Experiment gives unstrained FeCo (Pm-3m) an ordered moment of 2.9 μB (for Fe, ordered alloy, neutron diffraction and magnetometer). PW91 gives intermetallic FeCo in Pm-3m (with the lattice vectors of FePd) a mean Fermi velocity of 4.428 10⁵ m/s and a largest spin moment on one atom of 2.985 μB.

PBE predicts that ordered Ga<sub>0.5</sub>Al<sub>0.5</sub>Bi in P-4m2 (remark: doubtful) has a shear modulus (Hill average) of 15.75 GPa, a Young's modulus (Hill average) of 41.38 GPa, an elastic constant C11 of 55.33 GPa, an elastic constant C12 of 29.38 GPa, an elastic constant C13 of 27.19 GPa and an elastic constant C33 of 55.07 GPa.

MACE-MPA-0 (machine-learned potential) predicts that ordered Mg<sub>0.5</sub>Zn<sub>0.5</sub>O in C2/c has a formation energy of -2.14 eV per atom.

MACE-MPA-0 (machine-learned potential) gives intermetallic Fe<sub>2</sub>CoNi<sub>2</sub> in R-3m (remark: without LO-TO splitting) a highest zone-center phonon frequency of 256 cm⁻¹.

PBE predicts that ordered NaMnAs<sub>0.5</sub>Sb<sub>0.5</sub> in P4mm (remark: not the ground state) has a net magnetic moment of 0.79 μB per atom.

SevenNet-0 (machine-learned potential) predicts that the lithium silver hydride LiAg<sub>2</sub>H<sub>6</sub> in P321 (remark: doubtful: it relaxed to a cell whose proportions differ from the given one's by over 8%) has a volume of 9.6 Å³ per atom.

r2SCAN predicts that Ta5Pt3Si8 in Pm (+1.5% biaxial strain in the (001) plane) has a longest distance from Si to its first shell of neighbours of 3.126 Å and a strain normal to the (001) plane of -1.543 %.

MACE-MPA-0 (machine-learned potential) predicts that MgAl2ZrO6 in Imm2 has a volume of 9.8 Å³ per atom.